According to r2SCAN, Mg2AgGa (space group P4/mmm) has a silver 4d density of states at the Fermi energy per eV per silver atom of 0.032, a gallium 4s density of states at the Fermi energy per eV per gallium atom of 0.11 and a gallium 4p density of states at the Fermi energy per eV per gallium atom of 0.47.